DFT results

crystal  space group  method  electronic DOS at the Fermi energy [per eV per atom]
Ca2MgIn5  I4/mmm  r²SCAN  0.40